rev-vdW-DF2 predicts that the band of the O-H stretch of OH bonded to Si (the lower in wavenumber of 2 such; 2 modes per cell) at the reacting site after the step O-HfCl3* + Me2NNH2 → O-HfCl2(NHNMe2)* + HCl (earlier: HfCl4 binds at O-H and loses Cl as HCl) on α-cristobalite SiO2(101) with 4.9 single silanols per nm² (1.6 nm² cell) (remark: such values missed their lab check in r2SCAN+rVV10; the product may have lower forms) has an intensity-weighted mean harmonic frequency of 3665 1/cm.